Computed values

Q: What does CCSD(T)//ωB97X-D3(BJ) give for the gas-phase dissociation InMe2(OSiH3) → InMe(OSiH3) + CH3 (remark: not checked against measurements)?
A: The bond dissociation energy at 0 K is 2.66 eV.

Task: estimate the CCSD(T)//ωB97X-D3(BJ) result for the reaction Zr(NH2)(g) → Zr(g) + NH2(g) (remark: not checked against measurements; a ground state's spin is unsure; an atom's spin-orbit lowering may be too small).
Answer: bond dissociation energy at 0 K 4.03 eV

Task: estimate the CCSD(T)//ωB97X-D3(BJ) result for the dissociation of gaseous Rh(CO)2(NO) into Rh(CO)2 and NO (remark: not checked against measurements; some of this molecule's thresholds have a large triples correction).
Answer: bond dissociation energy at 0 K 2.10 eV

Q: What does CCSD(T)//ωB97X-D3(BJ) give for the gas-phase dissociation AlCl(NMe3) → AlCl + NMe3 (remark: not checked against measurements)?
A: The bond dissociation energy at 0 K is 0.65 eV.